Calculated properties

pristine molybdenum (110) substrate, surface Mo atom (bonded to 10 Mo, and to C and Co of the adsorbate; 0.1 Å above the adsorbate-free surface's top heavy atom; one of 2 alike) beside intact adsorbed CoCp(CO)2, coverage 0.89 per nm²
functional: r²SCAN ΔSCF on r²SCAN+rVV10 geometries
remark: its lab check passed, but had no case like this
EB(Mo 3d5/2) (EF = 0, calibrated to one experimental line): 227.88 eV
XPS chemical shift of Mo 3d5/2 from the substrate component: -0.02 eV
ΔBE_initial(Mo 3d5/2) vs. substrate peak: 0.11 eV
final-state relaxation term in BE(Mo 3d5/2) − BE(substrate Mo 3d5/2): -0.13 eV